Simulation summary

PBEsol run on hexagonal CsMnBr3 (#194), (10-10) facet, 6.5 Å thick film (remark: not the ground state) finished: E_vac − E_VBM = 4.41 eV
WC run on tetragonal BeCN2 (#119), (100) facet, 14.8 Å thick film finished: E_vac − E_VBM = 6.09 eV
PBEsol run on orthorhombic HfCo6Ga5 (#65), (010) facet, 18.3 Å thick film finished: work function φ = 5.02 eV
AM05 run on monoclinic Li3CuAgO4 (#8) finished: DOS near E_F (about ±0.4 eV) = 0.429 states/eV per atom, maximum spin magnetic moment on a single atom = 0.001 μB
WC run on Ti6ZnBi (P-6m2), neutral Ti vacancy (site 1 of 2), 24-atom cell finished: DOS near E_F (about ±0.4 eV) = 1.271 states/eV per atom
PET-OMAD-S (machine-learned potential) run on TiPdIn (P63/mmc) finished: bulk modulus B = 136 GPa
BLYP run on ordered In0.5Al0.5Cl3, S incorporated on the Cl sublattice (SCl) in a sheet, 1 of 24 replaced finished: E_vac − E_VBM = 7.15 eV
GAM run on MgIn8, (001) surface slab, around 10 angstroms thick, outermost indium swapped out for cadmium (remark: doubtful) finished: DOS near E_F (about ±0.2 eV) = 0.551 states/eV per atom
r2SCAN+rVV10 run on orthorhombic TiBr2I (#63) (remark: doubtful) finished: spin polarisation in the vicinity of the Fermi level = 21.74 %
r2SCAN+D3(BJ) run on BiSbSSe2 (P2/m) finished: m_e* = 0.15 mₑ
PET-OMAD-S (machine-learned potential) run on tetragonal AuAl (#129) finished: mean atomic volume = 16.4 Å³/atom
r2SCAN+SOC run on cubic Nb6RuAu (#200), Li incorporated on the Au sublattice (LiAu), 1 of 4 replaced finished: DOS near E_F (about ±0.4 eV) = 0.750 states/eV per atom
PBEsol run on tetragonal NaNdO2 (#141), (001) facet, 5.3 Å thick film finished: surface energy = 0.66 J/m^2
HSE06 run on hexagonal La10In3Sb3 (#189), neutral Sb vacancy (VSb), 32 atoms per supercell finished: DOS near E_F (about ±0.4 eV) = 0.875 states/eV per atom
r2SCAN run on monoclinic LaY2Cu2Al7 (#12), neutral Cu self-interstitial (Cu_i), 36 atoms per supercell finished: DOS near E_F (about ±0.4 eV) = 0.354 states/eV per atom
LDA (VWN) run on cubic Mg2NH (#227) (remark: doubtful) finished: reciprocal of the direction-averaged inverse hole effective mass = 1.226 mₑ
HISS run on Ti2RuNi2Al5 (P4/mmm), (101) surface, 8.6 Å film finished: DOS near E_F (about ±0.2 eV) = 0.437 states/eV per atom
LDA run on Y3Zn4Ga4 (C2/m), neutral Zn vacancy, 33-atom cell, from the pure elements (remark: doubtful: it includes the strain energy of another functional's geometry) finished: energy of formation = 1.38 eV
PBEsol+DMFT run on C15 ZrCo2 (Fd-3m) finished: max. long-lived d moment (PM state) = 0.234 μB, largest equal-time local magnetic moment of any d shell = 1.478 μB
HSE03+SOC run on tetragonal ordered W0.5Mo0.5Al (#99), (110) facet, 11.4 Å thick film finished: work function φ = 4.63 eV
r2SCAN run on rhombohedral PdNiF6 (#148), (11-20) facet, 7.4 Å thick film finished: net spin moment = 0.25 μ_B/atom
r2SCAN+SOC run on YTiNbIr2 (I-4m2) finished: mean atomic volume = 19.8 Å³/atom
MACE-MPA-0 (machine-learned potential) run on tetragonal Ti3Fe4Ga (#123), neutral Fe vacancy (VFe) (14-fold site), 32-atom supercell, referenced to the pure elements (remark: doubtful: a label or description may not fit the structure that was computed) finished: energy of formation = 1.92 eV
BEEF-vdW run on tetragonal Co2Pt (#139) (remark: doubtful: it includes the strain energy of another functional's geometry) finished: heat of formation = -0.01 eV atom⁻¹